DFT results

Formula & Space group & Functional & Lowest zone-center optical phonon frequency (negative if imaginary) [cm-1] \\
\hline
BaSrBiF$_2$ & I4mm & SevenNet-0 (machine-learned potential) & 50.18 \\